Calculated properties

Calculations on CdMgSe2 in Amm2, No. 38 with HSE06 yield a B0 of 26 GPa.